Calculated properties

- orthorhombic AsHfSe in Immm: Boltzmann equation in r²SCAN (remark: without scattering by electrons; metallic, and in good metals electrons carry most of the heat; the lattice part leaves out scattering by electrons, so may be too high) ratio of maximum to minimum directional lattice thermal conductivity at 300 K from the Boltzmann transport equation with the r2SCAN functional 1.77, lattice thermal conductivity along the least conductive direction at 300 K (BTE, r2SCAN) 8.68 W/mK, average κL (r2SCAN, 300 K) 11.83 W/mK
- GdNi7O12 in Im-3: r²SCAN, harmonic softest optical mode frequency at the Γ point (r2SCAN, negative for an unstable mode) -16 cm-1, highest zone-centre mode frequency from r²SCAN, neglecting LO–TO splitting 658 cm-1, r2SCAN minimum phonon frequency ω_min over cell-doubling modes (< 0 if imaginary) -110 cm-1, frequency of the most unstable phonon mode from r2SCAN (negative, or 0 if all modes are stable) -110 cm-1, maximum phonon energy ħω_max (r²SCAN) 658 cm-1
- orthorhombic Ba2Pd in Pnma: GGA-PBEsol G 4 GPa, elastic modulus (E) 12 GPa
- monoclinic Ag3Pd6Sn in C2/m: r²SCAN magnetization M 0.00 μB/atom
- orthorhombic CaO4Ti2 in Cmcm: r²SCAN+U mass density 4.28 g/cm3, ΔE vs. competing phases -65 meV/atom
- hexagonal B4TbZr (0001) surface in P6/mmm: r²SCAN surface formation energy 2.78 J/m^2
- orthorhombic Ba2Se3Zn in Pnma: r²SCAN G 23 GPa, elastic modulus (E) 57 GPa
- monoclinic HfN5Y4 in C2/m: r²SCAN bulk modulus B 187 GPa
- AlAsO4 in P3121: DD-r²SCANH with spin-orbit coupling calculated band-gap energy 8.83 eV
- tetragonal O3SeZn4 in I-42m: a thermal average over PBEsol's bands (fitted to HSE06's) conduction-band conductivity mass m*σ based on HSE06 band energies 0.195 m_0
- triclinic CuFO3P in P-1: r²SCAN+U magnetization M 0.00 μB/atom
- rhombohedral As2GeSe4 in R-3m: HSE06+D3 calculated band-gap energy 0.71 eV
- thortveitite-type Ca2As2O7 in C2/m: r²SCAN mass density 3.59 g/cm3, ΔE vs. competing phases 9 meV/atom, cohesive energy of the solid 4.98 eV atom⁻¹
- rhombohedral Li2O11Ta4 in R-3c: r²SCAN+rVV10 bulk modulus B 172 GPa
- monoclinic Mg2Rb2Te3 in C2/c: r²SCAN+rVV10 G 12 GPa, elastic modulus (E) 30 GPa
- orthorhombic AsO4PbRb in Pnma: r²SCAN+rVV10 G 20 GPa, elastic modulus (E) 50 GPa
- orthorhombic PtSi: r²SCAN net transport spin polarization along the majority-spin direction 0.00 %, lowest plasma frequency ωp along any direction 4.59 eV, ωp (maximum over directions) 5.00 eV, ρλ product 17.1 10⁻¹⁶ Ω m², ρ × λ (best axis) 15.3 10⁻¹⁶ Ω m², ρλ along the worst axis 19.2 10⁻¹⁶ Ω m²
- orthorhombic SbSe2Y3 in Immm: r²SCAN average volume per atom 25.9 Å³ per atom
- tetragonal BFeHo in P4/nmm: r²SCAN+rVV10 (remark: 4f moments left out; the magnetic order is undecided) magnetization M 0.55 μB/atom
- tetragonal N5Ti8 in P-4m2: r²SCAN vF (rms) 2.79 10⁵ m/s, plasma frequency ωp along a 2.81 eV, plasma frequency for light polarized along b 2.81 eV, c-axis plasma frequency 2.87 eV
- tetragonal Ag2Se4W in I-42m: r²SCAN+rVV10 formation energy -0.23 eV atom⁻¹
- monoclinic K2S3Th (021) surface in C2/m: r²SCAN+rVV10 surface formation energy 0.59 J/m^2
- LuAlO3 in Pnma: r²SCAN lattice thermal conductivity along the a axis at 300 K from the Boltzmann transport equation with r2SCAN 10.35 W/mK, lattice thermal conductivity along the b axis at 300 K (BTE, r2SCAN) 11.58 W/mK, κph ∥ c (300 K, BTE, r2SCAN) 11.50 W/mK, Λ at κ_cum/κL = 0.5 (r2SCAN phonon BTE, 300 K) 87.9 nm, average LTC at 300 K excluding isotope scattering, from r2SCAN Boltzmann transport calculations 11.18 W/mK, 4ph scattering rate Γ_4ph normalised by the total rate for heat-carrying modes at 300 K (BTE with r2SCAN force constants) 5.6 %; vs experiment: thermal conductivity 11 W/(m K) (perovskite, single crystal, undoped, approximate literature average), thermal conductivity 11 W/(m K) (perovskite, single crystal, 298 K, undoped, approximate average of literature data)
- trigonal STeW in P-3m1: r²SCAN+D4 lattice thermal conductivity along the a axis at 300 K from the Boltzmann transport equation with r2SCAN 44.01 W/mK, lattice thermal conductivity along the b axis at 300 K (BTE, r2SCAN) 44.01 W/mK, κph ∥ c (300 K, BTE, r2SCAN) 1.36 W/mK, 4ph scattering rate Γ_4ph normalised by the total rate for heat-carrying modes at 300 K (BTE with r2SCAN force constants) 3.0 %, Λ at κ_cum/κL = 0.5 (r2SCAN phonon BTE, 300 K) 136.3 nm, average LTC at 300 K excluding isotope scattering, from r2SCAN Boltzmann transport calculations 31.89 W/mK